When a neutral Pt interstitial in Pt3Ag3Te8 (R-3m) (28-atom cell, from the pure elements) is calculated with r2SCAN+D3(BJ)-ATM, the defect formation energy is -0.29 eV. When the neutral antimony vacancy (9-fold site) in trigonal CaCu6Sb4 (#143) (relative to the pure elements, supercell of 33 atoms) is calculated with r2SCAN, the defect formation energy is 1.05 eV. When a neutral antimony-on-indium antisite (site 3 of 6) in monoclinic ordered InAs0.5Sb0.5 (#6) (relative to the pure elements, supercell of 24 atoms) is calculated with r2SCAN, the defect formation energy is 1.85 eV. We ran rev-vdW-DF2 on a neutral Nb interstitial in NbW2MoS8 (Pmm2) (24-atom cell, from the pure elements) (remark: doubtful: the cells may differ in a second way, such as a distortion that only some of them made, so their differences needn't come from the stated change) and found that its defect formation energy is 0.08 eV. We ran PBEsol on a neutral titanium-on-indium antisite in hexagonal MgTi4InC2 (#187) (relative to the pure elements, supercell of 32 atoms) and found that its defect formation energy is 1.21 eV. We ran LAK on a neutral Ru-on-Ir antisite in RuIrO4 (Cmmm) (24-atom cell, from the pure elements) (remark: doubtful: it includes the strain energy of another functional's geometry) and found that its defect formation energy is -0.92 eV. When a neutral vanadium-on-iridium antisite in hexagonal V2IrC (#194) (relative to the pure elements, supercell of 32 atoms) is calculated with HSE06 (remark: doubtful: it includes the strain energy of another functional's geometry), the defect formation energy is 0.55 eV. We ran HSE06 on a neutral interstitial hydrogen atom in rhombohedral BaRh2Zn (#160) (relative to the pure elements, supercell of 32 atoms) (remark: doubtful: it includes the strain energy of another functional's geometry) and found that its defect formation energy is -0.62 eV. When a neutral selenium interstitial in trigonal Cd6S2Se3Te (#156) (relative to the pure elements, supercell of 48 atoms) is calculated with MACE-MPA-0+D3(BJ) (machine-learned potential), the defect formation energy is 1.13 eV. When the neutral tantalum vacancy (3-fold site) in hexagonal Ta3GaC2 (#194) (relative to the pure elements, supercell of 48 atoms) is calculated with SevenNet-l3i5 (machine-learned potential), the defect formation energy is 2.69 eV. When a neutral selenium-on-tellurium antisite (site 2 of 3) in trigonal Cd6S2SeTe3 (#156) (relative to the pure elements, supercell of 36 atoms) is calculated with HSE06 (remark: doubtful: it includes the strain energy of another functional's geometry), the defect formation energy is -0.46 eV. When the neutral oxygen vacancy (site 1 of 2) in orthorhombic Ca2ZnO3 (#71) (relative to the pure elements, supercell of 30 atoms) is calculated with HSE06, the defect formation energy is 5.65 eV. When the neutral selenium vacancy (site 1 of 3) in monoclinic Pb7S2Se5 (#12) (relative to the pure elements, supercell of 42 atoms) is calculated with HSE06 (remark: doubtful: it includes the strain energy of another functional's geometry), the defect formation energy is 2.42 eV. We ran optB88-vdW on the neutral lanthanum vacancy (next to 16 Al) in tetragonal La2AuAl7 (#99) (relative to the pure elements, supercell of 40 atoms) (remark: doubtful: it includes the strain energy of another functional's geometry) and found that its defect formation energy is 3.27 eV. When a neutral Ag vacancy in Nb3Mo3AgAl (R3) (32-atom cell, from the pure elements) is calculated with r2SCAN+D3(BJ), the defect formation energy is 2.18 eV. We ran BEEF-vdW on the neutral nickel vacancy (next to 6 Ag and 6 Ni) in trigonal Ni7Ag2 (#162) (27-atom supercell, Ni-rich conditions) and found that its defect formation energy is 0.44 eV.